DFT results

crystal & space group & system & method & result \\
\hline
SrGaBi & Pnma, No. 62 & neutral Ga antisite on the Bi site, periodic cell with 24 atoms & GGA-PBEsol & near-Fermi-level density of states (DOS, window half-width ≈ 0.4 eV) 0.298 states/eV per atom \\
MgHfZn2 & Fm-3m, No. 225 & In on the Zn site, on 1 of 16 sublattice sites & r²SCAN & near-Fermi-level density of states (DOS, window half-width ≈ 0.4 eV) 0.347 states/eV per atom \\
Nb2Mo2CN3 & P2/m & - & HSE & near-Fermi-level density of states (DOS, window half-width ≈ 0.4 eV) 0.188 states/eV per atom \\
Cu3Al4 & R-3m & - & GGA-PBEsol & near-Fermi-level density of states (DOS, window half-width ≈ 0.4 eV) 0.319 states/eV per atom \\
FeCu2Al4 & I4/mmm & Co substituting for Cu, 10% Co & r2SCAN+rVV10 & near-Fermi-level density of states (DOS, window half-width ≈ 0.4 eV) 0.484 states/eV per atom \\
Y2Ge & P31m, No. 157 & Pb on the Ge site (site 2 of 2), on 1 of 9 sublattice sites & r2SCAN+SOC & near-Fermi-level density of states (DOS, window half-width ≈ 0.4 eV) 1.103 states/eV per atom \\
BaAg2GaSn & P4/nmm & - & r2SCAN+SOC & near-Fermi-level density of states (DOS, window half-width ≈ 0.4 eV) 0.458 states/eV per atom \\
Y2IrNi3Ga4 & P-4m2 & neutral Ga vacancy (site 1 of 3), 30-atom cell & r²SCAN & near-Fermi-level density of states (DOS, window half-width ≈ 0.4 eV) 0.538 states/eV per atom \\
PdAl & P213 & Co substituting for Pd, 1 in 16 & r2SCAN-L & near-Fermi-level density of states (DOS, window half-width ≈ 0.4 eV) 0.338 states/eV per atom \\
HfCrAlC & P-6m2 & Sn substituting for Al (next to 6 Al and 6 Cr), 1 in 8 & GGA-PBEsol & near-Fermi-level density of states (DOS, window half-width ≈ 0.4 eV) 0.597 states/eV per atom; spin polarization around the Fermi energy 16.49 %; total magnetization of the cell 11.34 μ_B; largest atomic spin magnetic moment 1.335 μ_B \\
2H-tantalum diselenide & P63/mmc, No. 194 & - & vdW-DF & near-Fermi-level density of states (DOS, window half-width ≈ 0.4 eV) 0.675 states/eV per atom \\
Cu3AsS4 & P-43m, No. 215 & Ni on the Cu site, on 1 of 12 sublattice sites & r²SCAN & near-Fermi-level density of states (DOS, window half-width ≈ 0.4 eV) 0.392 states/eV per atom \\